According to AM05, cubic KNaBaSn (F-43m) has an electron effective mass of 0.11 m_e.
According to r²SCAN, NaSbF6 (R-3) has an electron effective mass of 0.89 m_e.
According to r²SCAN, rhombohedral Cs2SrS2O8 (R-3m) has an electron effective mass of 0.48 m_e.
At the AM05 level, orthorhombic Rb2PdF3Br (Amm2) (remark: doubtful) shows an electron effective mass of 1.66 m_e.
According to DFT-LDA, orthorhombic Sr4SeTe3 (Cmmm) (remark: doubtful) has an electron effective mass of 0.32 m_e.
According to HLE17, orthorhombic InGaS2 (Pmn2_1) has an electron effective mass of 0.35 m_e.
At the AM05 level, Sn2PbSiO8 (C2/m) (remark: doubtful: the gap is so narrow that the bands may be inverted) shows an electron effective mass of 0.18 m_e.
According to HSE06+D3(BJ), Sc3BiSe4Cl4 (Cm) has an electron effective mass of 0.73 m_e.
According to HLE17, trigonal SrPbTeO6 (P312) has an electron effective mass of 0.57 m_e.
According to GGA-PBEsol, Li2ZnGeTe4 (I-42m) has an electron effective mass of 0.21 m_e.
According to mTASK, rhombohedral SrPbSSe (R3m) has an electron effective mass of 0.33 m_e.
According to r2SCAN+rVV10, rhombohedral Ba3Ta2O8 (R-3m) has an electron effective mass of 0.44 m_e.
According to AM05, tetragonal Ba2ScO3Cl (P4/nmm) has an electron effective mass of 0.61 m_e.
At the r²SCAN level, RbAgSe (P4/nmm) shows an electron effective mass of 0.18 m_e.
According to r2SCAN+D3(BJ), monoclinic Be4Te3S (Pm) has an electron effective mass of 0.44 m_e.
At the optB88-vdW level, Sc2In2AlN5 (R-3m) shows an electron effective mass of 0.40 m_e.